Relaxed structures from a DFT study of an adlayer of CH3O on Al-terminated NiAl(100)

They can include metastable forms and reference structures, such as a clean host or a free molecule. Learned potentials proposed many of the starting structures, and made any amorphous part.

A slab (Al48C11H33Ni36O11), relaxed in rev-vdW-DF2 with the first 48 atoms held:
139
Lattice="10.3862 0 0 -3.9947 9.5872 0 0 0 27.5" pbc="T T F"
Al 1.997 0.4 6
Al 5.992 1.198 6
Al -0.399 1.997 6
Al 3.595 2.796 6
Al 7.59 3.595 6
Al 1.198 4.394 6
Al 5.193 5.193 6
Al -1.198 5.992 6
Al 2.796 6.791 6
Al 6.791 7.59 6
Al 0.399 8.389 6
Al 4.394 9.188 6
Ni 0 0 7.44
Ni 3.995 0.799 7.44
Ni 7.989 1.598 7.44
Ni 1.598 2.397 7.44
Ni 5.593 3.196 7.44
Ni -0.799 3.995 7.44
Ni 3.196 4.794 7.44
Ni 7.19 5.593 7.44
Ni 0.799 6.392 7.44
Ni 4.794 7.19 7.44
Ni -1.598 7.989 7.44
Ni 2.397 8.788 7.44
Al 1.997 0.4 8.881
Al 5.992 1.198 8.881
Al -0.399 1.997 8.881
Al 3.595 2.796 8.881
Al 7.59 3.595 8.881
Al 1.198 4.394 8.881
Al 5.193 5.193 8.881
Al -1.198 5.992 8.881
Al 2.796 6.791 8.881
Al 6.791 7.59 8.881
Al 0.399 8.389 8.881
Al 4.394 9.188 8.881
Ni 0 0 10.321
Ni 3.995 0.799 10.321
Ni 7.989 1.598 10.321
Ni 1.598 2.397 10.321
Ni 5.593 3.196 10.321
Ni -0.799 3.995 10.321
Ni 3.196 4.794 10.321
Ni 7.19 5.593 10.321
Ni 0.799 6.392 10.321
Ni 4.794 7.19 10.321
Ni -1.598 7.989 10.321
Ni 2.397 8.788 10.321
Al 1.965 0.408 11.71
Al 5.982 1.183 11.72
Al 3.609 2.795 11.733
Al 1.192 4.4 11.737
Al -1.197 6.007 11.719
Al 2.834 6.773 11.722
Al 0.399 8.4 11.707
Al -0.43 2.014 11.757
Al 7.587 3.592 11.752
Al 5.225 5.18 11.76
Al 6.796 7.585 11.751
Al 4.387 9.186 11.751
Ni 3.921 0.776 13.148
Ni 1.592 2.394 13.113
Ni 0.847 6.449 13.113
Ni -1.583 8.051 13.12
Ni 2.384 8.726 13.137
Ni 10.351 0.012 13.17
Ni 7.943 1.583 13.242
Ni 5.611 3.152 13.213
Ni -0.835 4.045 13.208
Ni 3.244 4.769 13.16
Ni 4.839 7.179 13.196
Ni 7.218 5.587 13.25
Al 5.922 1.093 14.494
Al -1.128 6.111 14.499
Al 1.942 0.383 14.648
Al 1.241 4.465 14.561
Al 2.841 6.803 14.635
Al -0.427 2.02 14.657
Al 3.555 2.731 14.652
Al 7.582 3.588 14.679
Al 5.228 5.145 14.723
Al 6.792 7.533 14.699
Al 0.392 8.406 14.678
Al 4.4 9.204 14.719
O 0.512 3.257 15.822
O 4.358 3.882 15.942
O 1.949 5.684 15.939
O -2.929 8.819 15.938
O 5.29 0.045 15.98
O 9.171 0.853 16.021
O 2.693 1.528 16.012
O -0.504 7.232 15.986
O 3.702 7.905 15.991
O 6.135 6.276 16.068
O 7.488 3.364 16.471
H -0.738 4.683 16.599
C -0.12 3.842 16.94
H 1.035 1.364 17.237
H 5.643 2.897 17.209
C 2.551 5.333 17.176
H 3.578 5.676 17.184
C 5.061 0.443 17.331
C 2.046 1.761 17.265
C 4.711 3.458 17.257
H 2.55 4.259 17.313
H 2.1 7.742 17.286
C 3.12 8.126 17.274
C -2.494 8.606 17.273
C 9.018 0.888 17.435
H 4.132 0.989 17.4
H -0.764 3.117 17.413
H 7.992 5.135 17.44
H 0.671 6.355 17.443
C 5.817 6.656 17.402
C -0.241 6.923 17.354
H -1.505 9.041 17.414
H 1.978 2.818 17.5
H -2.431 7.545 17.484
H 5.626 7.729 17.456
H 3.097 9.182 17.504
C 7.59 4.13 17.634
H 5.88 1.09 17.678
H 8.07 1.382 17.709
H 3.928 2.841 17.691
H 0.601 4.21 17.68
H 4.934 6.137 17.773
H -1.052 6.321 17.785
H -0.552 1.439 17.919
H 4.831 4.321 17.919
H 5.049 9.463 17.854
H 2.045 5.787 18.047
H -0.165 7.831 17.959
H -3.188 9.062 17.997
H 1.027 9.169 18.006
H 2.579 1.271 18.099
H 6.627 4.275 18.13
H 6.632 6.411 18.096
H 3.689 7.622 18.07
H 8.235 3.646 18.394

A slab (Al48C12H36Ni36O12), relaxed in rev-vdW-DF2 with the first 48 atoms held:
144
Lattice="10.3862 0 0 -3.9947 9.5872 0 0 0 27.5" pbc="T T F"
Al 1.997 0.4 6
Al 5.992 1.198 6
Al -0.399 1.997 6
Al 3.595 2.796 6
Al 7.59 3.595 6
Al 1.198 4.394 6
Al 5.193 5.193 6
Al -1.198 5.992 6
Al 2.796 6.791 6
Al 6.791 7.59 6
Al 0.399 8.389 6
Al 4.394 9.188 6
Ni 0 0 7.44
Ni 3.995 0.799 7.44
Ni 7.989 1.598 7.44
Ni 1.598 2.397 7.44
Ni 5.593 3.196 7.44
Ni -0.799 3.995 7.44
Ni 3.196 4.794 7.44
Ni 7.19 5.593 7.44
Ni 0.799 6.392 7.44
Ni 4.794 7.19 7.44
Ni -1.598 7.989 7.44
Ni 2.397 8.788 7.44
Al 1.997 0.4 8.881
Al 5.992 1.198 8.881
Al -0.399 1.997 8.881
Al 3.595 2.796 8.881
Al 7.59 3.595 8.881
Al 1.198 4.394 8.881
Al 5.193 5.193 8.881
Al -1.198 5.992 8.881
Al 2.796 6.791 8.881
Al 6.791 7.59 8.881
Al 0.399 8.389 8.881
Al 4.394 9.188 8.881
Ni 0 0 10.321
Ni 3.995 0.799 10.321
Ni 7.989 1.598 10.321
Ni 1.598 2.397 10.321
Ni 5.593 3.196 10.321
Ni -0.799 3.995 10.321
Ni 3.196 4.794 10.321
Ni 7.19 5.593 10.321
Ni 0.799 6.392 10.321
Ni 4.794 7.19 10.321
Ni -1.598 7.989 10.321
Ni 2.397 8.788 10.321
Al 1.998 0.4 11.731
Al 5.992 1.199 11.731
Al -0.399 1.998 11.731
Al 3.596 2.796 11.731
Al 7.59 3.595 11.731
Al 1.199 4.394 11.731
Al 5.194 5.193 11.731
Al -1.198 5.992 11.731
Al 2.797 6.791 11.731
Al 6.791 7.59 11.731
Al 0.4 8.389 11.731
Al 4.394 9.188 11.731
Ni 3.988 0.804 13.152
Ni 7.997 1.593 13.152
Ni 1.591 2.402 13.152
Ni 5.601 3.191 13.152
Ni -0.806 4 13.152
Ni 3.204 4.789 13.152
Ni 7.184 5.598 13.152
Ni 0.807 6.387 13.152
Ni 4.787 7.196 13.152
Ni -1.59 7.985 13.152
Ni 2.39 8.793 13.152
Ni -3.987 9.583 13.152
Al 2 0.402 14.646
Al 5.994 1.201 14.645
Al -0.397 1.999 14.646
Al 3.597 2.799 14.645
Al 7.592 3.597 14.646
Al 1.2 4.396 14.646
Al 5.195 5.195 14.646
Al -1.196 5.994 14.646
Al 2.798 6.793 14.646
Al 6.793 7.592 14.645
Al 0.402 8.391 14.646
Al 4.396 9.19 14.646
O 5.023 0.118 15.974
O 9.363 0.687 15.974
O 2.627 1.716 15.975
O 6.966 2.285 15.975
O 0.23 3.314 15.975
O 4.57 3.883 15.974
O 8.219 4.912 15.975
O 2.173 5.481 15.975
O 5.822 6.51 15.974
O -0.224 7.079 15.974
O 3.426 8.107 15.975
O -2.621 8.677 15.975
C 8.911 0.992 17.281
C 3.083 1.416 17.281
C 6.514 2.59 17.282
C 0.686 3.013 17.281
C 4.118 4.188 17.281
C -1.711 4.612 17.281
C 1.721 5.785 17.282
C 6.278 6.209 17.281
C -0.676 7.384 17.281
C 3.882 7.807 17.281
C -3.073 8.981 17.281
C 1.485 9.405 17.281
H 6.476 0.21 17.428
H 3.104 0.346 17.433
H 0.901 0.465 17.429
H 7.915 0.6 17.433
H 4.08 1.808 17.427
H 0.709 1.942 17.432
H 8.89 2.063 17.428
H 5.518 2.198 17.433
H 1.682 3.406 17.428
H 8.697 3.541 17.433
H 6.493 3.661 17.429
H 3.121 3.796 17.433
H -0.714 5.003 17.428
H 6.301 5.138 17.432
H 4.096 5.259 17.428
H 0.724 5.394 17.433
H 7.275 6.602 17.428
H 3.903 6.737 17.433
H 1.7 6.857 17.429
H -1.672 6.992 17.433
H 4.879 8.199 17.428
H 1.507 8.334 17.432
H -0.698 8.455 17.428
H 6.317 8.59 17.433
H 4.847 0.239 18.076
H 9.545 0.572 18.076
H 2.452 1.84 18.076
H 7.148 2.169 18.076
H 0.054 3.435 18.076
H 4.751 3.768 18.076
H 8.044 5.035 18.076
H 2.354 5.364 18.076
H 5.646 6.631 18.076
H -0.042 6.964 18.076
H 3.251 8.231 18.076
H -2.44 8.56 18.076

A slab (Al48C12H36Ni36O12), relaxed in rev-vdW-DF2 with the first 48 atoms held:
144
Lattice="10.3862 0 0 -3.9947 9.5872 0 0 0 27.5" pbc="T T F"
Al 1.997 0.4 6
Al 5.992 1.198 6
Al -0.399 1.997 6
Al 3.595 2.796 6
Al 7.59 3.595 6
Al 1.198 4.394 6
Al 5.193 5.193 6
Al -1.198 5.992 6
Al 2.796 6.791 6
Al 6.791 7.59 6
Al 0.399 8.389 6
Al 4.394 9.188 6
Ni 0 0 7.44
Ni 3.995 0.799 7.44
Ni 7.989 1.598 7.44
Ni 1.598 2.397 7.44
Ni 5.593 3.196 7.44
Ni -0.799 3.995 7.44
Ni 3.196 4.794 7.44
Ni 7.19 5.593 7.44
Ni 0.799 6.392 7.44
Ni 4.794 7.19 7.44
Ni -1.598 7.989 7.44
Ni 2.397 8.788 7.44
Al 1.997 0.4 8.881
Al 5.992 1.198 8.881
Al -0.399 1.997 8.881
Al 3.595 2.796 8.881
Al 7.59 3.595 8.881
Al 1.198 4.394 8.881
Al 5.193 5.193 8.881
Al -1.198 5.992 8.881
Al 2.796 6.791 8.881
Al 6.791 7.59 8.881
Al 0.399 8.389 8.881
Al 4.394 9.188 8.881
Ni 0 0 10.321
Ni 3.995 0.799 10.321
Ni 7.989 1.598 10.321
Ni 1.598 2.397 10.321
Ni 5.593 3.196 10.321
Ni -0.799 3.995 10.321
Ni 3.196 4.794 10.321
Ni 7.19 5.593 10.321
Ni 0.799 6.392 10.321
Ni 4.794 7.19 10.321
Ni -1.598 7.989 10.321
Ni 2.397 8.788 10.321
Al 2.072 0.409 11.743
Al -0.419 2.028 11.693
Al 3.619 2.73 11.734
Al 1.167 4.376 11.684
Al 2.786 6.807 11.731
Al 6.033 1.147 11.775
Al 7.549 3.648 11.766
Al 5.215 5.192 11.767
Al -1.312 5.989 11.767
Al 6.768 7.636 11.819
Al 0.453 8.383 11.758
Al 4.42 9.197 11.783
Ni 0.089 0.183 13.09
Ni 1.582 2.423 13.096
Ni 5.574 3.087 13.14
Ni -0.824 3.977 13.143
Ni 3.122 4.687 13.068
Ni 0.677 6.278 13.085
Ni -1.533 8.016 13.108
Ni 8.016 1.706 13.157
Ni 4.727 7.164 13.185
Ni 4.163 0.715 13.354
Ni 2.597 8.901 13.461
Ni 7.045 5.94 13.575
Al 2.725 6.724 14.419
Al 5.038 5.033 14.526
Al 1.947 0.266 14.647
Al 3.554 2.733 14.613
Al 0.442 8.242 14.577
Al 4.697 9.377 14.617
Al -0.279 2.205 14.696
Al 7.559 3.711 14.655
Al 1.252 4.49 14.651
Al -1.191 6.026 14.676
Al 6.086 1.07 15.048
Al 6.666 7.2 15.622
O 2.589 1.621 15.85
O -1.936 4.832 15.934
O 2.181 5.727 15.919
O 9.375 1.113 15.957
O 6.896 2.554 15.976
O 0.525 3.431 16.018
O 4.368 3.9 15.958
O -0.325 7.136 15.998
O 5.158 8.216 15.973
O -2.653 8.727 16.078
H 3.198 8.104 16.533
O 5.842 0.077 16.633
H 4.172 6.596 16.73
C 4.169 7.682 16.817
H 3.606 0.191 16.911
C 3.338 1.24 16.991
H 4.275 1.793 17.008
H 1.529 7.266 17.129
H 7.76 0.936 17.183
C 1.864 6.236 17.206
O 6.561 6.345 17.213
H 0.788 0.667 17.335
C 8.833 1.043 17.265
C 6.566 2.976 17.301
C 0.972 3.153 17.342
H 6.406 4.055 17.308
C 4.077 4.246 17.316
C -1.515 4.604 17.264
C -0.732 7.374 17.349
H 2.051 3.133 17.395
H -1.393 3.541 17.441
H 3.041 4.518 17.418
H -0.556 5.081 17.417
C -2.97 9.2 17.39
H -1.786 7.139 17.462
H 5.678 2.452 17.639
H 4.712 5.082 17.619
H -0.534 8.406 17.626
H 0.597 2.186 17.674
H 1.087 5.622 17.658
H 9.212 0.178 17.81
H 6.556 8.658 17.778
H 2.787 1.429 17.923
H 9.076 1.93 17.858
H 2.722 6.21 17.894
H 4.352 7.95 17.871
C 5.822 0.043 18.038
H 7.355 2.732 18.018
H 4.262 3.418 18.009
H 8.151 5.013 17.975
H 0.61 3.891 18.069
H -0.18 6.767 18.073
H -2.149 9.058 18.099
H 1.888 8.59 18.405
H 4.899 0.472 18.475
H 6.659 0.582 18.516
C 6.486 6.443 18.602
H 5.661 7.091 18.965
H 6.318 5.444 19.056
H 7.417 6.84 19.058

A slab (Al48C12H36Ni36O12), relaxed in rev-vdW-DF2 with the first 48 atoms held:
144
Lattice="10.3862 0 0 -3.9947 9.5872 0 0 0 27.5" pbc="T T F"
Al 1.997 0.4 6
Al 5.992 1.198 6
Al -0.399 1.997 6
Al 3.595 2.796 6
Al 7.59 3.595 6
Al 1.198 4.394 6
Al 5.193 5.193 6
Al -1.198 5.992 6
Al 2.796 6.791 6
Al 6.791 7.59 6
Al 0.399 8.389 6
Al 4.394 9.188 6
Ni 0 0 7.44
Ni 3.995 0.799 7.44
Ni 7.989 1.598 7.44
Ni 1.598 2.397 7.44
Ni 5.593 3.196 7.44
Ni -0.799 3.995 7.44
Ni 3.196 4.794 7.44
Ni 7.19 5.593 7.44
Ni 0.799 6.392 7.44
Ni 4.794 7.19 7.44
Ni -1.598 7.989 7.44
Ni 2.397 8.788 7.44
Al 1.997 0.4 8.881
Al 5.992 1.198 8.881
Al -0.399 1.997 8.881
Al 3.595 2.796 8.881
Al 7.59 3.595 8.881
Al 1.198 4.394 8.881
Al 5.193 5.193 8.881
Al -1.198 5.992 8.881
Al 2.796 6.791 8.881
Al 6.791 7.59 8.881
Al 0.399 8.389 8.881
Al 4.394 9.188 8.881
Ni 0 0 10.321
Ni 3.995 0.799 10.321
Ni 7.989 1.598 10.321
Ni 1.598 2.397 10.321
Ni 5.593 3.196 10.321
Ni -0.799 3.995 10.321
Ni 3.196 4.794 10.321
Ni 7.19 5.593 10.321
Ni 0.799 6.392 10.321
Ni 4.794 7.19 10.321
Ni -1.598 7.989 10.321
Ni 2.397 8.788 10.321
Al 1.947 0.405 11.71
Al 3.613 2.788 11.716
Al 1.183 4.384 11.743
Al -1.176 6.023 11.737
Al 2.802 6.781 11.716
Al 6.775 7.593 11.68
Al 0.421 8.392 11.739
Al 5.97 1.224 11.801
Al -0.42 2.053 11.776
Al 7.615 3.576 11.794
Al 5.231 5.123 11.775
Al 4.405 9.185 11.77
Ni 3.157 4.807 13.128
Ni 7.261 5.615 13.102
Ni 0.854 6.385 13.143
Ni -1.59 8.025 13.101
Ni 3.835 0.722 13.174
Ni 8.011 1.522 13.192
Ni 1.624 2.397 13.164
Ni -0.775 4.139 13.194
Ni 4.719 7.141 13.229
Ni 2.425 8.699 13.205
Ni -0.017 0.152 13.25
Ni 6.145 3.217 13.714
Al 6.756 7.657 14.281
Al 3.755 2.828 14.407
Al 5.874 1.046 14.542
Al 5.184 5.201 14.541
Al 0.32 8.272 14.64
Al -0.455 2.153 14.695
Al 1.332 4.462 14.705
Al 1.923 0.415 14.758
Al 2.881 6.866 14.795
Al 4.427 9.231 14.798
Al -1.586 5.894 15.015
O -2.929 7.098 15.839
O 5.004 0.011 15.889
O 0.361 3.406 15.886
Al 6.862 3.512 15.945
O 9.109 1.006 15.986
O 2.149 5.637 16.012
O -0.319 6.993 15.964
O 3.322 3.164 16.086
O 3.629 8.105 16.211
O 8.349 4.585 16.335
O 5.618 4.836 16.359
O 1.654 0.343 16.562
H 5.598 6.936 16.637
C 6.546 7.412 16.859
H 6.417 8.502 16.859
H 3.421 1.329 16.962
C 3.755 2.345 17.134
H -0.655 8.643 17.107
H 4.846 2.339 17.196
C 0.75 3.077 17.223
C -0.69 7.572 17.222
C 1.451 9.498 17.236
H 6.389 0.445 17.34
H 0.738 2.005 17.287
C 9.026 1.03 17.409
O 6.832 2.583 17.449
H 1.76 3.421 17.404
H 0.67 5.441 17.43
C 1.701 5.778 17.35
H 3.92 4.972 17.493
H -1.696 7.299 17.508
H 1.564 8.456 17.505
C 4.994 4.893 17.638
C 3.874 7.884 17.614
H 8.076 0.609 17.724
C -1.921 4.809 17.748
H 1.755 6.817 17.666
H 9.064 2.052 17.777
H 3.802 6.827 17.841
H 4.724 0.36 17.932
H 9.841 0.45 17.856
H 6.884 7.086 17.856
H 4.857 8.235 17.925
C 1.774 0.243 17.961
H 0.067 3.518 17.955
H 2.307 5.179 18.049
H -1.042 5.414 17.97
H -0.014 7.27 18.032
H 3.352 2.687 18.11
H 7.575 5.319 18.148
H 5.192 3.982 18.195
H 5.377 5.734 18.232
H 2.812 0.207 18.331
H 8.565 3.856 18.27
H 3.156 8.411 18.255
H -2.72 8.933 18.356
H 1.333 1.103 18.493
C 6.688 2.458 18.825
H 5.677 2.092 19.101
H 7.41 1.727 19.243
H 6.846 3.407 19.375

A slab (Al48C12H36Ni36O12), relaxed in rev-vdW-DF2 with the first 48 atoms held:
144
Lattice="10.3862 0 0 -3.9947 9.5872 0 0 0 27.5" pbc="T T F"
Al 1.997 0.4 6
Al 5.992 1.198 6
Al -0.399 1.997 6
Al 3.595 2.796 6
Al 7.59 3.595 6
Al 1.198 4.394 6
Al 5.193 5.193 6
Al -1.198 5.992 6
Al 2.796 6.791 6
Al 6.791 7.59 6
Al 0.399 8.389 6
Al 4.394 9.188 6
Ni 0 0 7.44
Ni 3.995 0.799 7.44
Ni 7.989 1.598 7.44
Ni 1.598 2.397 7.44
Ni 5.593 3.196 7.44
Ni -0.799 3.995 7.44
Ni 3.196 4.794 7.44
Ni 7.19 5.593 7.44
Ni 0.799 6.392 7.44
Ni 4.794 7.19 7.44
Ni -1.598 7.989 7.44
Ni 2.397 8.788 7.44
Al 1.997 0.4 8.881
Al 5.992 1.198 8.881
Al -0.399 1.997 8.881
Al 3.595 2.796 8.881
Al 7.59 3.595 8.881
Al 1.198 4.394 8.881
Al 5.193 5.193 8.881
Al -1.198 5.992 8.881
Al 2.796 6.791 8.881
Al 6.791 7.59 8.881
Al 0.399 8.389 8.881
Al 4.394 9.188 8.881
Ni 0 0 10.321
Ni 3.995 0.799 10.321
Ni 7.989 1.598 10.321
Ni 1.598 2.397 10.321
Ni 5.593 3.196 10.321
Ni -0.799 3.995 10.321
Ni 3.196 4.794 10.321
Ni 7.19 5.593 10.321
Ni 0.799 6.392 10.321
Ni 4.794 7.19 10.321
Ni -1.598 7.989 10.321
Ni 2.397 8.788 10.321
Al 1.967 0.398 11.738
Al 5.984 1.19 11.75
Al 3.607 2.783 11.742
Al 7.599 3.597 11.719
Al 1.235 4.381 11.707
Al 5.204 5.188 11.738
Al -1.188 6.011 11.715
Al 2.821 6.785 11.721
Al 6.772 7.631 11.729
Al 0.39 8.38 11.725
Al -0.424 1.989 11.759
Al 4.382 9.2 11.762
Ni 3.947 0.767 13.135
Ni -0.717 4.039 13.088
Ni 3.232 4.772 13.143
Ni 7.195 5.685 13.101
Ni 0.855 6.361 13.113
Ni 2.374 8.745 13.137
Ni 10.339 0.021 13.248
Ni 1.595 2.389 13.15
Ni 5.615 3.183 13.183
Ni 4.801 7.191 13.178
Ni -1.624 8.002 13.17
Ni 7.915 1.591 13.27
Al 7.677 3.736 14.446
Al 1.213 4.367 14.639
Al -1.176 5.974 14.595
Al 2.792 6.734 14.647
Al 0.345 8.232 14.619
Al 1.983 0.386 14.685
Al 5.837 1.047 14.681
Al -0.467 1.984 14.691
Al 3.608 2.778 14.672
Al 5.206 5.179 14.668
Al 6.784 7.587 14.697
Al 4.346 9.211 14.741
O 0.28 3.246 15.938
O 8.323 4.931 15.911
O -0.208 6.902 15.94
O 3.421 8.005 15.94
O 2.706 1.644 15.963
O 4.411 3.965 15.96
O 2.136 5.436 15.971
O 5.918 6.405 16.01
O -2.685 8.696 16.026
O 0.873 9.336 15.956
O 9.147 0.717 16.175
H 7.877 2.589 16.235
O 6.032 1.764 16.304
H 6.5 3.739 16.331
C 6.865 2.754 16.666
C 0.777 2.927 17.226
C -1.585 4.587 17.199
C -0.718 7.262 17.207
C 3.905 7.656 17.226
C 1.391 9.092 17.247
C 3.177 1.3 17.266
H 1.794 3.284 17.317
H 8.889 3.517 17.307
H -0.607 5.015 17.349
C 1.798 5.625 17.34
C 6.321 6.097 17.338
H 3.93 6.576 17.323
H -1.728 6.899 17.311
H 4.905 8.046 17.341
H -0.729 8.337 17.303
H 2.364 9.551 17.344
H 3.045 0.238 17.42
H 4.23 1.555 17.35
H 0.765 1.855 17.367
C 4.301 3.959 17.373
H 1.468 8.031 17.417
C -3.097 8.933 17.363
C 8.771 0.902 17.545
H 6.412 5.027 17.482
H 0.789 0.405 17.559
H 0.813 5.236 17.553
H 7.273 6.559 17.563
H 1.804 6.672 17.605
H 6.335 8.458 17.552
H 7.693 0.799 17.678
H 3.349 3.539 17.68
H 6.994 2.812 17.764
H 4.36 4.969 17.775
H 9.059 1.895 17.902
H 5.08 3.353 17.853
H 0.188 3.376 18.04
H 8.156 4.947 18.011
H 2.491 5.127 18.022
H -0.123 6.855 18.038
H 3.291 8.069 18.039
H 2.61 1.802 18.065
H 5.617 6.469 18.098
H -2.389 8.538 18.108
H 0.767 9.501 18.055
H 9.255 0.184 18.22

A slab (Al48C13H39Ni36O13), relaxed in rev-vdW-DF2 with the first 48 atoms held:
149
Lattice="10.3862 0 0 -3.9947 9.5872 0 0 0 27.5" pbc="T T F"
Al 1.997 0.4 6
Al 5.992 1.198 6
Al -0.399 1.997 6
Al 3.595 2.796 6
Al 7.59 3.595 6
Al 1.198 4.394 6
Al 5.193 5.193 6
Al -1.198 5.992 6
Al 2.796 6.791 6
Al 6.791 7.59 6
Al 0.399 8.389 6
Al 4.394 9.188 6
Ni 0 0 7.44
Ni 3.995 0.799 7.44
Ni 7.989 1.598 7.44
Ni 1.598 2.397 7.44
Ni 5.593 3.196 7.44
Ni -0.799 3.995 7.44
Ni 3.196 4.794 7.44
Ni 7.19 5.593 7.44
Ni 0.799 6.392 7.44
Ni 4.794 7.19 7.44
Ni -1.598 7.989 7.44
Ni 2.397 8.788 7.44
Al 1.997 0.4 8.881
Al 5.992 1.198 8.881
Al -0.399 1.997 8.881
Al 3.595 2.796 8.881
Al 7.59 3.595 8.881
Al 1.198 4.394 8.881
Al 5.193 5.193 8.881
Al -1.198 5.992 8.881
Al 2.796 6.791 8.881
Al 6.791 7.59 8.881
Al 0.399 8.389 8.881
Al 4.394 9.188 8.881
Ni 0 0 10.321
Ni 3.995 0.799 10.321
Ni 7.989 1.598 10.321
Ni 1.598 2.397 10.321
Ni 5.593 3.196 10.321
Ni -0.799 3.995 10.321
Ni 3.196 4.794 10.321
Ni 7.19 5.593 10.321
Ni 0.799 6.392 10.321
Ni 4.794 7.19 10.321
Ni -1.598 7.989 10.321
Ni 2.397 8.788 10.321
Al 2.048 0.386 11.732
Al -0.426 2.026 11.713
Al 3.616 2.748 11.706
Al 1.159 4.404 11.692
Al 5.243 5.182 11.735
Al 2.773 6.821 11.705
Al 6.054 1.115 11.772
Al 7.553 3.626 11.778
Al -1.307 6.014 11.751
Al 0.435 8.383 11.791
Al 4.441 9.194 11.841
Al 6.779 7.626 11.852
Ni 3.177 4.729 13.04
Ni 0.119 0.177 13.103
Ni 1.603 2.439 13.051
Ni 5.572 3.036 13.128
Ni -0.876 4.021 13.144
Ni 0.617 6.331 13.1
Ni 4.718 7.064 13.104
Ni 4.077 0.744 13.23
Ni 8.019 1.688 13.218
Ni -1.568 8.03 13.252
Ni 7.239 5.852 13.566
Ni 2.72 8.977 13.597
Al 2.653 6.756 14.336
Al 1.254 4.481 14.53
Al 5.162 5.014 14.457
Al 2.067 0.529 14.612
Al -0.309 2.129 14.615
Al 3.593 2.869 14.6
Al 7.652 3.741 14.761
Al -1.053 5.975 14.842
Al 0.522 8.467 14.768
Al 5.988 1.291 14.867
Al 4.308 9.255 15.395
Al 7.253 7.502 15.464
O 5.486 7.863 15.584
O 0.491 3.427 15.837
O 2.154 5.751 15.837
O 2.63 1.894 15.858
O 9.42 1.064 15.989
O 6.883 2.544 16.02
O 4.42 4.002 15.986
H 3.94 6.572 16.042
O -0.272 7.283 16.064
O -2.461 9.107 16.07
O -1.736 4.76 16.169
H 5.597 5.936 16.242
O 5.187 0.217 16.255
C 4.946 6.817 16.362
H 1.805 7.504 16.861
C 3.174 1.633 17.132
H 4.198 1.97 17.141
H 9.052 2.71 17.103
H 2.051 3.636 17.141
C 1.993 6.454 17.066
O 3.726 8.899 17.07
C 9.058 1.644 17.239
C 0.979 3.543 17.163
H 6.43 4.149 17.226
O 7.244 6.86 17.194
H 3.155 0.574 17.312
C 6.54 3.068 17.299
C 4.139 4.366 17.343
C -2.976 9.518 17.33
H 0.998 1.013 17.359
H 3.158 4.795 17.431
H 4.936 7.039 17.423
C -0.524 7.716 17.412
H 6.401 9.133 17.442
H 8.076 1.298 17.521
H -0.413 8.786 17.453
H 0.578 4.428 17.645
C -1.606 4.837 17.592
C 5.494 0.201 17.655
H 5.619 2.628 17.657
H 4.866 5.085 17.726
H 1.194 6.014 17.656
H 2.902 6.43 17.676
H -1.536 7.451 17.671
H 0.71 2.683 17.777
H 6.356 0.825 17.854
H 2.622 2.118 17.947
H -0.955 5.661 17.869
H 9.745 1.368 18.049
H 4.179 3.52 18.031
H -1.18 3.935 18.032
H 1.722 8.786 18.011
H 7.306 2.853 18.052
H 7.823 4.983 18.072
H 0.177 7.295 18.14
H -2.356 9.15 18.158
H 4.67 0.576 18.284
C 4.024 8.783 18.415
C 6.933 6.856 18.542
H 5.081 8.964 18.67
H 6.279 6.002 18.83
H 3.772 7.774 18.812
H 6.42 7.766 18.896
H 3.452 9.497 19.048
H -2.543 6.761 19.179
